Simulation summary

| Crystal | Case | Functional | Remark | Result |
|---|---|---|---|---|
| gaseous SbH2(NHMe)⁻ | doublet, anion of: dihydrido(methylamido)antimony | ωB97X-D3(BJ) | the ion is at best metastable | shortest Sb-H distance (center to ligand) 1.723 Å; longest Sb-H distance (center to ligand) 1.809 Å; Sb-N distance 2.265 Å; H-Sb-H angle 85 degrees; smallest H-Sb-N angle 81 degrees; largest H-Sb-N angle 135 degrees |
| gaseous SbH2(vinyl)⁺ | doublet, rearranged, cation of: dihydrido(vinyl)antimony | ωB97X-D3(BJ) | - | shortest Sb-H distance 1.697 Å; shortest Sb-C distance 2.434 Å |